Computed values

Task: estimate the r2SCAN meta-GGA result for Hf4Zn2Al5 in P2/m.
Answer: interband ε2 at 0.5 eV 63, interband ε2 at 0.75 eV 50, interband ε2 at 1 eV 36, interband ε2 at 1.25 eV 32, interband ε2 at 1.5 eV 28 and interband ε2 at 2 eV 25